## Hf₂WO₇ [P2₁]
r²SCAN+rVV10 results
volume per atom: 12 Å³/atom

## YSnVS₅ [C2/m]
r²SCAN+rVV10 results
volume per atom: 20 Å³/atom

## SrScRhS₄ [P2₁/m]
r2SCAN results
volume per atom: 23 Å³/atom

## BiAs [C2/m]
r²SCAN+rVV10 results
volume per atom: 29 Å³/atom

## LiCo2Al [Fm-3m], no spin
r2SCAN results
volume per atom: 11 Å³/atom

## TcNiSi₂ [P2₁]
r2SCAN results
volume per atom: 12 Å³/atom

## ZrMn₂Ir₃ [P3̄m1]
r2SCAN results
volume per atom: 15 Å³/atom

## Sn₂GeO₄ [P2₁/c]
r²SCAN+rVV10 results
volume per atom: 17 Å³/atom

## Cs4BaI6 [R-3c]
r2SCAN results
volume per atom: 55 Å³/atom

## Ta₂Ni₅Ir₂Se [P4/nmm], non-spin-polarized
r²SCAN+rVV10 results
volume per atom: 14 Å³/atom

## SrNi₂C₂ [Pbam]
r2SCAN results
volume per atom: 15 Å³/atom

## YBiO [I4/mmm]
r²SCAN+rVV10 results
volume per atom: 22 Å³/atom

## Be₃WMo₂N₆ [P3m1]
r2SCAN results
volume per atom: 9 Å³/atom

## TaRh₃Ge₃ [Pnma]
r2SCAN results
volume per atom: 16 Å³/atom

## ScIrSbTe₅ [P1]
r²SCAN+rVV10 results
volume per atom: 29 Å³/atom

## Ga₂RuO₅ [P2/m]
r2SCAN results
volume per atom: 11 Å³/atom

## CaVO₂ [R3̄m]
r²SCAN+U results
volume per atom: 12 Å³/atom

## TmSc3O6 [Pnma]
r2SCAN results
volume per atom: 12 Å³/atom

## ScPtGe₂As₅ [P1]
r²SCAN+rVV10 results
volume per atom: 22 Å³/atom

## Hf4S5 [Cm], no spin
r²SCAN+rVV10 results
volume per atom: 18 Å³/atom

## CaTiP₂O₆ [P1̄]
r²SCAN+U results
volume per atom: 13 Å³/atom

## SiOI₂ [Pna2₁]
r2SCAN results
volume per atom: 37 Å³/atom

## Ni₃MoO₆ [R3]
r2SCAN results
volume per atom: 10 Å³/atom

## Sc₄Si [Cmcm]
r2SCAN results
volume per atom: 23 Å³/atom

## ZnSi₂Bi₂ [P1]
r²SCAN+rVV10 results
volume per atom: 25 Å³/atom

## Cr₃Co₂SiC [Fd3̄m]
r2SCAN results
volume per atom: 10 Å³/atom

## GaGe₃N₅ [P6̄]
r2SCAN results
volume per atom: 13 Å³/atom

## NaBaMnTaO₆ [F4̄3m]
HSE06 results
volume per atom: 12 Å³/atom

## RbTiCdAs₂ [Cmmm], non-spin-polarized
r2SCAN results
volume per atom: 28 Å³/atom

## CaYAl2Ta4O12 [Pmmm]
r²SCANh results
volume per atom: 11 Å³/atom

## HgReO₃ [P1̄]
r²SCAN+rVV10 results
volume per atom: 14 Å³/atom

## SrZn₂AsP [I4mm]
r2SCAN results
volume per atom: 21 Å³/atom